formula; space group; case; functional; remark; result
wurtzite gallium(III) nitride; No. 186; N-site P (PN), charge 0, C3v symmetry, local vibrational mode: the highest of 2, 2-fold degenerate, in a phonon gap; DFT-r2SCAN; its lab check passed, but had no case like this; ν_harm 480 1/cm
gaseous MoHF2; -; name: difluorohydridomolybdenum; ωB97X-D3(BJ); -; "harmonic wavenumber of normal mode 1 of 6 in order of increasing frequency 113 1/cm; harmonic wavenumber of normal mode 2 of 6 in order of increasing frequency 171 1/cm; harmonic wavenumber of normal mode 3 of 6 in order of increasing frequency 585 1/cm; harmonic wavenumber of normal mode 4 of 6 in order of increasing frequency 683 1/cm; harmonic wavenumber of normal mode 5 of 6 in order of increasing frequency 723 1/cm; harmonic wavenumber of normal mode 6 of 6 in order of increasing frequency 1915 1/cm"
clean monoclinic HfO2(-111) surface; -; "band of the Si-O stretch of O bonded to two Hf and Si (mixed with the skeletal bend at Si bonded to three C and O; one mode per cell) at the reacting site after the step SiMe3(NMe2) → SiMe3* + NMe2*, simulation cell of 1.3 nm²"; rev-vdW-DF2; "such values missed their lab check in r2SCAN+rVV10; the product may have lower forms"; ν̃_harm 866 1/cm
hydroxylated (0001) surface of α-Al2O3 at a bridging OH coverage of 15.3 nm⁻²; -; band of the O-H stretch of OH bonded to two Al (one mode per cell) at the reacting site after the step O-H* + SiH3(NSi2H6) → O-SiH3* + disilazane, simulation cell of 1.4 nm²; DFT-PBEsol; "such values missed their lab check in r2SCAN+rVV10; the product may have lower forms"; ν̃_harm 3607 1/cm
(NH2 + H)/Si(100)-(2×1) with one pair on every dimer and all pairs oriented alike along the row; -; loss peak (mostly the Si-H stretch of SiH bonded to three Si) in the infrared difference spectrum (after less before, reacting groups only, field normal to the surface, 20 cm-1 line width) of the step N-H* + MoO2Cl2 → N-MoO2Cl* + HCl, simulation cell of 1.2 nm²; r²SCAN+rVV10; the product may have lower forms; ν̃_harm 2125 1/cm
amorphous SiO2 surface with 4.1 OH groups per nm²; -; "band of the antisymmetric Si-O stretch of O bonded to two Si (the higher in wavenumber of 2 such; one mode per cell) at the reacting site after the step O-H* + O-SiMe2(NMe2)* → (O)2SiMe2* + HNMe2 (earlier: SiMe2(NMe2)2 binds at O-H and loses NMe2 as HNMe2), simulation cell of 1.5 nm²"; rev-vdW-DF2; "such values missed their lab check in r2SCAN+rVV10; one small patch, and a learned potential made the glass; the product may have lower forms"; ν̃_harm 1007 1/cm
gaseous CHFBr⁺; -; singlet, cation of: bromofluoromethyl radical; ωB97X-D3(BJ); -; "harmonic wavenumber of normal mode 1 of 6 in order of increasing frequency 409 1/cm; harmonic wavenumber of normal mode 2 of 6 in order of increasing frequency 852 1/cm; harmonic wavenumber of normal mode 3 of 6 in order of increasing frequency 958 1/cm; harmonic wavenumber of normal mode 4 of 6 in order of increasing frequency 1336 1/cm; harmonic wavenumber of normal mode 5 of 6 in order of increasing frequency 1475 1/cm; harmonic wavenumber of normal mode 6 of 6 in order of increasing frequency 3163 1/cm"
bixbyite indium sesquioxide; No. 206; complex of O-site N and a vacancy on the In sublattice (NO–VIn), charge +4, C1 symmetry, local vibrational mode: the 2nd highest of 6 found about its light atoms; DFT-r2SCAN; "its lab check passed, but had no case like this; further local modes may be missing"; "ν_harm 1311 1/cm; harmonic frequency ω with nitrogen-15 substituted for the defect's nitrogen-14 atom 1284 1/cm"
gaseous TaFCl2⁺; -; doublet, cation of: dichlorofluorotantalum; ωB97X-D3(BJ); -; "harmonic wavenumber of normal mode 1 of 6 in order of increasing frequency 40 1/cm; harmonic wavenumber of normal mode 2 of 6 in order of increasing frequency 108 1/cm; harmonic wavenumber of normal mode 3 of 6 in order of increasing frequency 155 1/cm; harmonic wavenumber of normal mode 4 of 6 in order of increasing frequency 473 1/cm; harmonic wavenumber of normal mode 5 of 6 in order of increasing frequency 494 1/cm; harmonic wavenumber of normal mode 6 of 6 in order of increasing frequency 767 1/cm"
gaseous HfHF; -; name: fluorohydridohafnium; ωB97X-D3(BJ); -; "harmonic wavenumber of normal mode 1 of 3 in order of increasing frequency 352 1/cm; harmonic wavenumber of normal mode 2 of 3 in order of increasing frequency 653 1/cm; harmonic wavenumber of normal mode 3 of 3 in order of increasing frequency 1706 1/cm"
gaseous PO2⁻; -; singlet, anion of: phosphorus dioxide; ωB97X-D3(BJ); -; "harmonic wavenumber of normal mode 1 of 3 in order of increasing frequency 470 1/cm; harmonic wavenumber of normal mode 2 of 3 in order of increasing frequency 1103 1/cm; harmonic wavenumber of normal mode 3 of 3 in order of increasing frequency 1252 1/cm"
H-passivated 4H-SiC(000-1) with single-bilayer steps; -; "band of the Si-H stretch of SiH3 bonded to Si (3 modes per cell) at the reacting site after the step SiH2(g) + H* → SiH3* (at a surface Si atom at a step's edge; with very narrow terraces), simulation cell of 2.6 nm²"; rev-vdW-DF2; the product may have lower forms; harmonic band position averaged over modes with intensities as weights 2121 1/cm
NH2/H-terminated AlN(10-10) (one NH2 on each surface Al, one H on each surface N); -; "band of the rock of CH2 bonded to C and N (mixed with the rock of CH3 bonded to C; rock of CH3 bonded to N; the higher in wavenumber of 2 such; one mode per cell) at the reacting site after the step N-H* + Hf(NEtMe)4 → N-Hf(NEtMe)3* + HNEtMe, simulation cell of 0.9 nm²"; rev-vdW-DF2; the product may have lower forms; ν̃_harm 1124 1/cm
β-Si3N4(0001) with 6.0 NH2 and 6.0 NH per nm²; -; "band of the twist of NH2 bonded to two Si (mixed with the Mo-N stretch of N bonded to Mo and Si; the higher in wavenumber of 2 such; one mode per cell) at the reacting site after the step N-MoF5* + NH3 → N-MoF4(NH2)* + HF (earlier: MoF6 binds at N-H and loses F as HF; one surface proton had also moved), 1.5 nm² cell"; DFT-PBEsol; "such values missed their lab check in r2SCAN+rVV10; the product may have lower forms"; ν̃_harm 1111 1/cm
amorphous Si2N2O with 1.7 NH2, 3.4 OH and 3.4 NH per nm²; -; "band of the antisymmetric Si-N stretch of NH bonded to two Si (mixed with the Si-O stretch of OH bonded to Si; 2 modes per cell), 1.2 nm² cell"; r²SCAN+rVV10; "such values missed their lab check in r2SCAN+rVV10; one small patch, and a learned potential made the glass"; harmonic band position averaged over modes with intensities as weights 920 1/cm
monoclinic zirconium oxide; -; complex of Zr-site Si and interstitial O (Si(Zr)–O(i)), charge 0, at a 3-fold site of O, C1 symmetry, local vibrational mode: the highest of 2, mainly a stretch of O-O; PBEsol at r²SCAN's lattice; "its lab check passed, but had no case like this; the structure may be metastable in r2SCAN"; ν_harm 943 1/cm
indium gallium zinc oxide; No. 10; complex of Zn-site Al and interstitial O (Al(Zn)–O(i)), Ga and Zn ordered in rows, charge +1, C1 symmetry, local vibrational mode: the 2nd highest of 4, an asymmetric Ga-O-Al stretch; HSE06 at r²SCAN's lattice; "its lab check passed, but had no case like this; may lie within the host's longitudinal optical band"; ν_harm 731 1/cm
Co(0001) (clean); -; "band of the antisymmetric C-H stretch of CH2 bonded to C and S (mixed with the antisymmetric C-H stretch of CH3 bonded to C; one mode per cell) at the reacting site after the step EtSH → SEt* + H* (EtSH dissociates at a bond to H), simulation cell of 0.8 nm²"; DFT-PBEsol; "such values missed their lab check in r2SCAN+rVV10; the product may have lower forms"; ν̃_harm 3043 1/cm
hydroxylated hexagonal La2O3(0001) at a coverage of 10.0 OH per nm²; -; "band of the bend of OH bonded to three La (the highest in wavenumber of 6 such; one mode per cell), simulation cell of 1.2 nm²"; rev-vdW-DF2; "such values missed their lab check in r2SCAN+rVV10; one of several forms of this termination"; ν̃_harm 1072 1/cm
H-covered In0.5Ga0.5P(001)-2×2; -; "band of the P-H stretch of PH bonded to Ga, In and P (one mode per cell) at the reacting site before the step PH3(g) + H* → PH2* + H2(g) (at a surface P atom; with one H on each dimer), 1.3 nm² cell"; rev-vdW-DF2; -; ν̃_harm 2306 1/cm
gaseous RhOI; -; name: iodooxorhodium; ωB97X-D3(BJ); -; "harmonic wavenumber of normal mode 1 of 3 in order of increasing frequency 108 1/cm; harmonic wavenumber of normal mode 2 of 3 in order of increasing frequency 245 1/cm; harmonic wavenumber of normal mode 3 of 3 in order of increasing frequency 1006 1/cm"
clean Si0.5Ge0.5(001)-2×1; -; band of the scissor of AsH2 bonded to Si (one mode per cell) at the reacting site after the step AsH3(g) → AsH2* + H* (at the two atoms of one dimer (bare Si and bare Si)), simulation cell of 2.5 nm²; DFT-PBEsol; the product may have lower forms; ν̃_harm 926 1/cm
Ru(0001) (clean); -; band of the rock of NH2 bonded to two Ru (one mode per cell) at the reacting site after the step NH3 → NH2* + H* (NH3 dissociates at a bond to H), simulation cell of 1.0 nm²; rev-vdW-DF2; "such values missed their lab check in r2SCAN+rVV10; the product may have lower forms"; ν̃_harm 641 1/cm